Simulation summary

ScOBr (I4/m, no. 87) / r2SCAN+rVV10 / crystal density 4.02 g/cm³ / E_coh per atom 5.86 eV atom⁻¹
Ba2AgN (Cmcm, no. 63) / DFT-PBEsol / crystal density 6.12 g/cm³ / electronic DOS g(EF) 0.08 per eV per atom
Ba2SrAu2Al2O5 (I4/mmm, no. 139) / DFT-r2SCAN / crystal density 7.64 g/cm³ / energy relative to competing phases 141 meV/atom / E_coh per atom 5.34 eV atom⁻¹
BaGa2O4 (P2_1, no. 4) / DFT-r2SCAN / crystal density 5.10 g/cm³ / energy relative to competing phases 7 meV/atom / E_coh per atom 5.14 eV atom⁻¹
Ba3SnS (Cmcm, no. 63) / DFT-r2SCAN / crystal density 4.53 g/cm³ / E_coh per atom 3.79 eV atom⁻¹ / electronic DOS g(EF) 0.186 per eV per atom
LiTiPtIn (F-43m, no. 216) / DFT-r2SCAN / crystal density 9.45 g/cm³ / energy relative to competing phases 194 meV/atom / E_coh per atom 4.14 eV atom⁻¹ / electronic DOS g(EF) 0.60 per eV per atom
FeAl2Si (P4_2/mnm, no. 136) / DFT-r2SCAN / crystal density 3.87 g/cm³ / energy relative to competing phases 84 meV/atom / E_coh per atom 4.28 eV atom⁻¹ / electronic DOS g(EF) 0.27 per eV per atom
ordered Rb2Mg1.5Hg1.5Te4 (C2, no. 5) / r2SCAN+rVV10 / crystal density 5.24 g/cm³ / energy relative to competing phases 7 meV/atom / E_coh per atom 2.61 eV atom⁻¹
ordered Ga0.5Al0.5BO3 (P2_1/c, no. 14) / DFT-r2SCAN / crystal density 4.46 g/cm³ / E_coh per atom 6.19 eV atom⁻¹
ordered LuInTe1.6Se0.4 (R-3m, no. 166) / DFT-r2SCAN / crystal density 6.83 g/cm³ / energy relative to competing phases 52 meV/atom
Ni4VO4(PO4)F2 (Cc, no. 9) / r2SCAN+U / crystal density 4.52 g/cm³ / energy relative to competing phases 37 meV/atom
ZrCuZn2 (Fm-3m, no. 225) / DFT-r2SCAN / crystal density 7.78 g/cm³ / energy relative to competing phases 110 meV/atom / E_coh per atom 3.31 eV atom⁻¹ / electronic DOS g(EF) 0.38 per eV per atom
pyrochlore Pb2Rh2O7 / SCAN / crystal density 9.26 g/cm³
CaPd6AgN (F-43m, no. 216) / DFT-r2SCAN / crystal density 9.72 g/cm³ / E_coh per atom 4.01 eV atom⁻¹ / electronic DOS g(EF) 0.269 per eV per atom
LiAlSiTe4 (I-4, no. 82) / DFT-r2SCAN / crystal density 4.33 g/cm³ / energy relative to competing phases 16 meV/atom / E_coh per atom 3.22 eV atom⁻¹
Co4PtGa5 (P4/mmm, no. 123) / DFT-r2SCAN / crystal density 10.52 g/cm³ / energy relative to competing phases 58 meV/atom / E_coh per atom 4.12 eV atom⁻¹ / electronic DOS g(EF) 0.33 per eV per atom
NbV2O7 (Pa-3, no. 205) / DFT-r2SCAN / crystal density 3.05 g/cm³ / energy relative to competing phases 34 meV/atom / E_coh per atom 6.23 eV atom⁻¹ / electronic DOS g(EF) 0.36 per eV per atom
Ca3Y2Cu5O10 (P4/mmm) / DFT-r2SCAN / crystal density 5.45 g/cm³ / energy relative to competing phases 89 meV/atom / E_coh per atom 5.28 eV atom⁻¹ / electronic DOS g(EF) 0.13 per eV per atom
ordered Hf0.25Zr0.5Ti0.25Pt (P1, no. 1) / DFT-r2SCAN / crystal density 13.48 g/cm³ / energy relative to competing phases 21 meV/atom / E_coh per atom 6.78 eV atom⁻¹ / electronic DOS g(EF) 0.45 per eV per atom
CuPN2 (I-42d, no. 122) / r2SCAN+rVV10 / crystal density 5.35 g/cm³ / energy relative to competing phases -14 meV/atom / E_coh per atom 4.64 eV atom⁻¹
SrNiAl4Si2 (R-3m, no. 166) / DFT-r2SCAN / crystal density 3.29 g/cm³ / energy relative to competing phases 40 meV/atom / E_coh per atom 4.15 eV atom⁻¹ / electronic DOS g(EF) 0.35 per eV per atom
Y4Mg3In14Sn3N24 (P3, no. 143) / DFT-r2SCAN / crystal density 6.28 g/cm³ / energy relative to competing phases 81 meV/atom / E_coh per atom 4.18 eV atom⁻¹ / electronic DOS g(EF) 0.03 per eV per atom
wolframite-type ScTaO4 (P2/c, no. 13) / DFT-r2SCAN / crystal density 6.89 g/cm³ / energy relative to competing phases -71 meV/atom / E_coh per atom 7.37 eV atom⁻¹
ScTi3S4 (P-6m2) / DFT-r2SCAN / crystal density 4.21 g/cm³ / energy relative to competing phases 61 meV/atom / E_coh per atom 5.45 eV atom⁻¹ / electronic DOS g(EF) 0.28 per eV per atom
rock salt GeS / DFT-r2SCAN / crystal density 4.43 g/cm³ / energy relative to competing phases 163 meV/atom / E_coh per atom 3.56 eV atom⁻¹ / electronic DOS g(EF) 0.00 per eV per atom [lab value: GeS (Pnma): cohesive energy 715 kJ/mol (heats of formation); GeS (amorphous): density 3.31 g/cm³ (freshly precipitated powder)]
AlGe2P (R3m, no. 160) / DFT-r2SCAN / crystal density 3.87 g/cm³ / energy relative to competing phases 89 meV/atom / E_coh per atom 3.97 eV atom⁻¹
SrGaO3 (Pm-3m, no. 221) / DFT-r2SCAN / crystal density 5.73 g/cm³ / energy relative to competing phases 163 meV/atom / E_coh per atom 4.82 eV atom⁻¹ / electronic DOS g(EF) 0.62 per eV per atom
Bi8Te (Pnma) / r2SCAN+rVV10 / crystal density 9.47 g/cm³ / energy relative to competing phases 26 meV/atom / E_coh per atom 2.57 eV atom⁻¹ / electronic DOS g(EF) 0.14 per eV per atom
Zr2SiSe (P6_3/mmc, no. 194) / DFT-r2SCAN / crystal density 5.84 g/cm³ / E_coh per atom 5.65 eV atom⁻¹ / electronic DOS g(EF) 0.503 per eV per atom
Nb2Ge (Fddd, no. 70) / DFT-r2SCAN / crystal density 8.39 g/cm³ / energy relative to competing phases 101 meV/atom / E_coh per atom 5.99 eV atom⁻¹ / electronic DOS g(EF) 0.68 per eV per atom
LiBSe2 (I-42d, no. 122) / r2SCAN+rVV10 / crystal density 4.15 g/cm³ / energy relative to competing phases 8 meV/atom / E_coh per atom 4.00 eV atom⁻¹
NaPd3Tl5 (C2/m, no. 12), NSP calculation / DFT-r2SCAN / crystal density 10.42 g/cm³ / E_coh per atom 2.81 eV atom⁻¹ / electronic DOS g(EF) 0.447 per eV per atom